PBEsol run on BaF4Ge in #38 finished: computed smallest direct gap = 4.724 eV
r2SCAN+rVV10 run on F6Li2Ti in #162 finished: computed smallest direct gap = 5.334 eV